When the Ga(Si)-Ga(Si) associate in 4H-silicon carbide (4H polytype, charge -1, spin 1/2, on the hexagonal site of Si and the hexagonal site of Si, about Cs symmetry, nucleus: Si with 4 C at 1.82 to 1.90 Å, 1.82 Å from the atom with the most spin) is calculated with DD-PBE0 on HSE06 geometries, the integrated spin magnetization in the atom's Voronoi volume is 0.003 electrons.

When the Y(Al)-C(O) associate in alpha-alumina (charge +1, spin 1/2, about C1 symmetry, nucleus: C with 1 O at 1.54 Å, 3 Al at 1.98 to 2.10 Å and 1 Y at 2.49 Å, part of the defect and with the most spin) is calculated with r²SCAN on HSE06 geometries (remark: a lower, rearranged state exists), the integrated spin magnetization in the atom's Voronoi volume is 0.695 electrons.

When the N(O)-Ca(Ga) associate in monoclinic gallium oxide (charge +3, spin 1/2, on the O site with 3 Ga at a mean 1.91 Å and the Ga site with 6 O at a mean 2.00 Å, about C1 symmetry, nucleus: O with 1 N at 1.36 Å and 2 Ga at 2.02 to 2.15 Å, 1.36 Å from the atom with the most spin) is calculated with r²SCAN on HSE06 geometries, the integrated spin magnetization in the atom's Voronoi volume is 0.122 electrons.

When the Ti(Hf)-F(O) associate in HfO₂ (hafnium oxide) (space group Pca2₁, No. 29) (charge 0, spin 1/2, on the O site with 3 Hf at a mean 2.10 Å, about C1 symmetry, nucleus: Hf with 7 O at 2.04 to 2.24 Å, 3.9 Å from the atom with the most spin) is calculated with HSE (remark: the electron may be partly the host's own), the integrated spin magnetization in the atom's Voronoi volume is 0.002 electrons and the d contribution to the site's PAW-sphere spin magnetisation is 0.002 electrons.

When Y on C's site in C (space group Fd-3m) (charge 0, spin 1/2, about Cs symmetry, nucleus: Y with 12 C at 1.94 to 2.65 Å, part of the defect, 1.94 Å from the atom with the most spin) is calculated with PBEsol on HSE06 geometries, the integrated spin magnetization in the atom's Voronoi volume is 0.132 electrons.

When Mnᵢ in alpha-germanium (at the measured lattice, charge +1, spin 2, about C3v symmetry, nucleus: Ge with 4 Ge at 2.43 to 2.51 Å and 1 Mn at 2.59 Å, 2.59 Å from the atom with the most spin, mean of 3 alike) is calculated with PBEsol on HSE06 geometries, the integrated spin magnetization in the atom's Voronoi volume is 0.041 electrons.

When the In(Si)-Au(Si) associate in diamond cubic silicon (space group Fd3̄m, No. 227) (charge +1, spin 1/2, about Cs symmetry, nucleus: In with 3 Si at 2.54 to 2.55 Å and 1 Au at 2.73 Å, part of the defect, 4.03 Å from the atom with the most spin) is calculated with HSE, the integrated spin magnetization in the atom's Voronoi volume is 0.010 electrons, the l = 0 projected spin population in the atom's PAW sphere is -0.002 electrons, the p contribution to the site's PAW-sphere spin magnetisation is 0.012 electrons and the d contribution to the site's PAW-sphere spin magnetisation is 0.009 electrons.

We ran PBEsol on HSE06 geometries on Hf on Ga's site in zinc-blende GaP (space group F-43m) (charge 0, spin 1/2, about D2 symmetry, nucleus: Ga with 4 P at 2.35 to 2.36 Å, 7.74 Å from the atom with the most spin, mean of 4 alike) and found that its integrated spin magnetization in the atom's Voronoi volume is 0.003 electrons.